CaCdCu4O6 (#25) by SevenNet-l3i5 (machine-learned potential) (remark: without LO-TO splitting) → highest zone-center phonon frequency 564 cm⁻¹
InAl4P5 (#44), +6.75% shear strain between [100] and [001] by DFT-PBEsol (remark: doubtful) → mean electronic relative permittivity 8.881, long-wavelength refractive index (mean over directions) 2.980
Mg2PbSe2S (C2/m) by PBE0+SOC → volume 22.3 Å³ per atom
W2Zr2S7Se (#156), on the lattice of W2Mo2S7Se by r²SCAN+D3(BJ) → density of states within about 0.4 eV of the Fermi level 0.299 states/eV per atom